Within r²SCAN+rVV10, a self-localized hole in AsIn4P3 (Amm2, no. 38) (remark: no self-trapped carrier was found) is found to have a trapping energy E_trap of 0.00 eV.
Within DFT (r2SCAN), a self-localized hole in Hf3O12Y4 (P-1, no. 2) is found to have a trapping energy E_trap of 0.72 eV, a height of the level above the top of the valence band of 1.93 eV, a lattice deformation energy of 1.21 eV and a hopping barrier of 0.35 eV.
A self-localized hole in O26Si4Sr3Ta6 (P-62m, no. 189) was studied in DFT (r2SCAN), where its trapping energy E_trap equals 1.05 eV, its height of the level above the top of the valence band equals 2.65 eV and its lattice deformation energy equals 1.60 eV.
Within r²SCAN+rVV10, a self-localized hole in AgAlCd2Te4 (I-42m, no. 121) (remark: no self-trapped carrier was found) is found to have a trapping energy E_trap of 0.00 eV.